Simulation summary

At the rev-vdW-DF2 level, Al2BN3 (space group Amm2) shows a formation energy of -1.09 eV per atom.

At the MACE-MPA-0 (machine-learned potential) level, NiPdCoFe3 (space group Amm2) shows a formation energy of 0.00 eV per atom.

At the PET-OMAD-S (machine-learned potential) level, TaNb4N5 (space group P-6m2) shows a formation energy of -1.35 eV per atom.

According to PBE+D3(BJ), ZrHf2S4Se2 (space group C2/m) has a formation energy of -1.57 eV per atom.

According to PET-OMat-S (machine-learned potential), Pb3Hg2CdNi6 (space group P-6m2) has a formation energy of 0.08 eV per atom.

According to rev-vdW-DF2, D019 Ir3W (remark: doubtful: it includes the strain energy of another functional's geometry) has a formation energy of -0.36 eV per atom.

At the r2SCAN+rVV10 level, WNbS2Te2 (space group Cm) (remark: doubtful: it includes the strain energy of another functional's geometry) shows a formation energy of -0.67 eV per atom.

At the PW91 level, a 2D sheet of Ge2SSe (space group P2_1/m) (1-layer-thick film) (remark: doubtful: it includes the strain energy of another functional's geometry) shows a formation energy of -0.22 eV per atom.

At the PBEsol+D3 level, In2SSe (space group Cm) (remark: doubtful: it includes the strain energy of another functional's geometry) shows a formation energy of -0.54 eV per atom.

According to DFT (PBE), BST50 (space group Fm-3m) has a formation energy of -3.11 eV per atom.

At the MACE-MPA-0 (machine-learned potential) level, HfSnGe4Si2O16 (space group Cm) shows a formation energy of -2.21 eV per atom.

At the WC level, MoV3O8 (space group Immm) (remark: doubtful: it includes the strain energy of another functional's geometry) shows a formation energy of -2.27 eV per atom.